Compound & Space group & System & Functional & Remark & Result \\
\hline
BPSG (Si$_{28}$B$_6$P$_4$O$_{75}$ model, Si:B:P = 14:3:2) & - & reaction B-O + HBr → B-Br + H-O of one molecule with one B-O bond, at one 1.35 Å bond selected for low product energy, attacked B coordinated by 3 O, leaving O by 1 B and 1 Si, B–O–Si angle 134° & PBE0-D3(BJ) on r2SCAN+rVV10 geometries & the glass is a bond-switching model & calculated supercell bandgap at the Γ point prior to insertion of the molecule 7.73 eV; calculated Γ-point band gap of the supercell in the pre-reaction complex 7.62 eV \\
Nb & #229 & substitutional Ir atom & r²SCAN & - & Bader charge on Ir -1.97 e; magnetic moment on the Ir atom 0 μB; defect relaxation volume -5.5 Å3; shortest Ir-Nb interatomic distance 2.82 Å \\
gaseous SiHCl2 & - & name: dichlorosilyl radical & G0W0@ωB97X-D3(BJ)//ωB97X-D3(BJ) & not checked against measurements & BE of occupied level 1 (levels counted from the highest, degeneracies grouped) 9.2 eV; BE of occupied level 2 (levels counted from the highest, degeneracies grouped) 12.3 eV; BE of occupied level 3 (levels counted from the highest, degeneracies grouped) 12.6 eV; BE of occupied level 4 (levels counted from the highest, degeneracies grouped) 13.1 eV; BE of occupied level 5 (levels counted from the highest, degeneracies grouped) 13.5 eV; BE of occupied level 6 (levels counted from the highest, degeneracies grouped) 14.3 eV \\
a-In-Zn-O (cation ratio In:Zn = 5:1) & - & O atom (bonded to 4 In at 2.12 to 2.38 Å) (the lower in coupling of 2 such), defect-free quenched configuration #7 & HSE06 on r2SCAN geometries & such values missed their lab check; a learned potential made the glass & C_Q(¹⁷O) -2.75 MHz \\
amorphous Si$_2$N$_2$O terminated with 1.7 NH$_2$, 3.4 OH and 3.4 NH groups per nm² & - & etch step (*NH)2(*O)SiF + HF(g) + HF(g) → (*NH)(*O)SiF2 + *NH2 + HF(g) (HF breaking the Si-N back bond, with a second HF as the proton's relay), before its 1.71 Å bond breaks, the reacting Si has bonded neighbors F at 1.59 Å, O at 1.64 Å and N at 1.69 and 1.71 Å, simulation cell area 1.18 nm² & r2SCAN+rVV10 & a proton is already shared or passed in the adsorbed state; one patch of a glass that a learned potential made; one site of one small amorphous model; the saddle covers only a later part of the step; the saddle covers only part of the step; the surface is metastable, as it has a lower form & change in zero-point energy from the adsorbed reactant to the transition state 0.07 eV \\
amorphous Ga$_2$O$_3$ & - & O atom (bonded to 3 Ga; 2.67 Å from the defect) (the lower in shift of 2 such) at an O vacancy holding two H (charge 0; as two H on metals; the missing O was bonded to 3 Ga; nearest metals Ga at 1.8 Å, Ga at 1.9 Å, Ga at 2.0 Å, Ga at 2.8 Å and Ga at 3.2 Å) & r²SCAN & not checked against measurements; a learned potential made the glass; with the core hole its sign may differ & ΔE$_B$(O 1s, initial state) with respect to the pristine-film O average -0.52 eV; O 1s binding energy shift in the initial-state approximation, relative to the same atom without the defect 0.16 eV \\
substitutional Ga on the Pd site in amorphous Pd$_{80}$Si$_{20}$ & - & averaged over sites & PBEsol on r2SCAN geometries & the same calculation in r2SCAN missed its lab check; a learned potential made the glass; some hops end in hardly any well; only 1 site gave a value; sites were chosen for an easy hop of the host's atom & activation energy offset from palladium self-diffusion by vacancy hopping (migration energy difference minus vacancy binding energy) 0.15 eV \\
Pt$_2$Si (001) surface & #139 & 17.9 Å slab, relaxed (1×1) cell, cleaved between planes 1.49 Å apart, Si- and Pt-terminated faces, topmost Pt atom of the Pt-terminated face & r²SCAN & - & outward relaxation relative to the bulk-terminated position -0.11 Å; in-plane shift Δr$_∥$ from the bulk lattice site 0.00 Å; Bader effective charge Q -0.59 e; shortest Pt-Si interatomic distance 2.389 Å \\
Si$_2$H$_6$* → SiH$_3$SiH$_2$* + H* step on the Si-terminated RhSi(011) slab (MnP prototype, axes b < a < c) & - & - & RPBE//rev-vdW-DF2 & further bonds break past the saddle & activation energy from the adsorbed reactant 0.05 eV; E$_{TS}$ − E(gas-phase reactant) 0.14 eV \\
rocksalt MgO with 1 Sc_Mg and 1 N_O per 16 f.u. & - & most stable configuration found, fully relaxed, I4mm symmetry, pseudocubic a ≤ b ≤ c & PBEsol on r2SCAN+rVV10 geometries & not checked against measurements & average Born effective charge of O along the a axis -2.06 e; mean Born effective charge Z*$_{bb}$ of O -2.06 e; mean cc component of the Born effective charge tensor of O -2.03 e; average Born effective charge of N along the a axis -2.04 e; mean Born effective charge Z*$_{bb}$ of N -2.04 e; mean cc component of the Born effective charge tensor of N -3.02 e \\
adsorbate-free Ru(0001) & - & band of the C-H stretch of CH3 bonded to N (mixed with the antisymmetric C-H stretch of CH3 bonded to N; the 3rd highest in wavenumber of 7 such; one mode per cell) at the reacting site after the step Ta(NMe2)5 → Ta(NMe2)4* + NMe2*, simulation cell of 1.0 nm² & rev-vdW-DF2 & such values missed their lab check in r2SCAN+rVV10; the product may have lower forms & harmonic vibrational wavenumber ν̃ 2933 cm^-1 \\
Bi solute at a Σ7 (111) twist boundary in fcc Cu & - & 1.16 nm² per solute atom & r²SCAN & not checked against measurements & E(solute at its most stable site on either fracture surface) − E(solute on a substitutional site in bulk Cu) -2.78 eV \\
amorphous HfO2 with 6.7 OH per nm², then modified (OH replaced by F: 3.3 per nm²) & - & recoil ejection of F from the surface, kick along the outward normal to the F atom, which has 2 F-Hf bonds to the surface and lies 1.93 Å below the highest atom, 1.19 nm² cell at 0 K & PBEsol on r2SCAN geometries & not checked against measurements; a learned potential made the glass & energy required to fully detach neutral F without re-optimisation of any atomic positions 7.83 eV \\
CdF2(111) & - & reaction Cd(Me2amd)* + F* + H(Me2amd)(g) → Cd(Me2amd)2* + HF(g) (Me2amd = N,N'-dimethylacetamidinate) at a top Cd atom (originally bonded to 7 F), 1.50 nm² cell & rev-vdW-DF2//r2SCAN+rVV10 & not checked against measurements; a state may be metastable & energy of reaction for ligand uptake 0.16 eV \\
amorphous multicomponent oxide with In, Ga and Zn cations in a mole ratio of 3:2:1 & - & In atom (bonded to 6 O; 3.21 Å from the defect) at an O vacancy holding two H (charge 0; as two H on metals; the missing O was bonded to 2 In and 1 Ga; nearest metals Ga at 2.0 Å, In at 2.0 Å, In at 2.2 Å, Ga at 3.2 Å and Ga at 3.4 Å) & r²SCAN & such values missed their lab check, which had only other elements; a learned potential made the glass & indium-115 quadrupolar coupling C_Q -233 MHz; EFG asymmetry parameter η 0.42 \\
4H-SiC & #186 & complex formed by a Ti-on-Si substitution and an O-on-C substitution, 4H polytype, 0 charge state, C site with 4 Si neighbors at 1.88–1.90 Å and Si site with 4 C neighbors at 1.88–1.89 Å & r²SCAN & such values missed their lab check; the ground state's spin is unsure & defect-induced change in the 1s binding energy of one carbon atom 3.3 Å from the center of the defect (initial-state model, relative to the perfect crystal) -0.05 eV; initial-state Si 2p BE shift vs. the perfect crystal (avg. of 2 atoms, 3.5 Å from defect center) -0.01 eV; initial-state C 1s BE shift vs. the perfect crystal (avg. of 2 atoms, 3.7 Å from defect center) 0.08 eV; defect-induced change in the 2p binding energy of one silicon atom 3.7 Å from the center of the defect (initial-state model, relative to the perfect crystal) 0.06 eV \\
InN & #186 & wurtzite phase, under pure shear stress on the (10$\bar{1}$0) plane in the [$\bar{1}$2$\bar{1}$0] direction & r²SCAN & on a coarse k-mesh that may miss the band edges & band gap at the r2SCAN maximum stress 0.10 eV \\
hydroxylated α-Al$_2$O$_3$(0001) slab bearing 15.3 bridging OH per square nanometer of surface & - & band of the O-H stretch of hydrogen-bonded OH bonded to two Al and Ru (the lower in wavenumber of 2 such; one mode per cell) at the reacting site after the step O-H* + Ru(EtCp)2 → O-Ru(EtCp)* + EtCpH, simulation cell of 1.4 nm² & rev-vdW-DF2 & such values missed their lab check in r2SCAN+rVV10; the product may have lower forms & harmonic vibrational wavenumber ν̃ 3345 cm^-1 \\
defective CaTiO$_3$ in the perovskite structure with 1 Ca vacancy and 1 Ti-site W per 8 f.u. & - & lowest-energy config. found, stress = 0, SG P1, pseudocubic a ≤ b ≤ c & DFT-LDA & not checked against measurements & unit cell parameter a 3.765 Å; b-axis length 3.772 Å; lattice constant c 3.772 Å; unit-cell volume per formula unit (V/Z) 53.55 Å3 \\
Si2CN4 & Aea2 & Ag on C's site & DD-RSH-CAM & - & ZPL for capture of a valence-band hole (initial charge state -2) 3.90 eV; E$_{rel}$ (h⁺ capture at q = -2) 0.99 eV; mean phonon energy ħω for hole capture at q = -2 89 meV; classical hole capture barrier (q = -2) 2.13 eV; peak emission energy E$_{em}$ for hole capture at charge -2 (if radiative) 2.91 eV; spectral width of the emission at room temperature (h⁺ capture, initial q = -2) 0.72 eV \\
HfSiO4 & I41/amd & F on O's site next to interstitial H, charge -1, spin 1/2, about C1 symmetry, nucleus: O with 1 Si at 1.65 Å and 2 Hf at 2.16 to 2.22 Å, 4.43 Å from the atom with the most spin & DD-PBE0 on HSE06 geometries & this charge is never the stable one & ¹⁷O hyperfine coupling (A$_{xx}$ + A$_{yy}$ + A$_{zz}$)/3 -9.02 MHz; A$_{dip}$(¹⁷O) (A∥ = A$_{iso}$ + 2A_dip) -0.38 MHz; N↑ − N↓ in the atom's Voronoi cell 0.002 electrons \\
reaction Al(C2H5)(Cp)* → Al(Cp)* + C2H5* on Al-terminated NiAl(100) & - & - & harmonic transition-state theory on rev-vdW-DF2 & this method missed its lab check on barriers; an adsorbate's ring lies on the surface, and has nearly left its metal & log10 of the forward rate coefficient in s⁻¹ at 200 °C 5.8; log10 of the forward rate coefficient in s⁻¹ at 300 °C 6.9; log10 of the forward rate coefficient in s⁻¹ at 400 °C 7.7; 300 °C reverse rate constant per site at unit coverages, log10(k/s⁻¹) 3.6 \\
Nb$_4$N$_3$ & #139 & vanadium hopping between interstitial positions & RPBE on r2SCAN geometries & not checked against measurements & migration energy for three-dimensional diffusion 2.46 eV; solution energy at the highest saddle point, relative to bulk V 7.45 eV \\
hydroxylated wurtzite ZnO(0001), with 5.6 bridging OH per nm² & - & surface O atom (bonded to 3 Zn, and to Zn of the adsorbate; level with the adsorbate-free surface's top heavy atom) beside the adsorbed product of the step O-H* + ZnMe2 → O-ZnMe* + CH4, coverage 0.92 per nm² & HSE06 ΔSCF on r2SCAN+rVV10 geometries & its lab check passed, but had no case like this; the slab has an unscreened polarization field; the slab's own field lowers the top's lines by roughly 0.2 eV against the substrate's; the product may have lower forms & O 1s BE (vs. E$_{vac}$ of the adsorbate-free surface, one-point calibration to experiment) 532.59 eV; O 1s core-level shift with respect to the substrate line -0.52 eV \\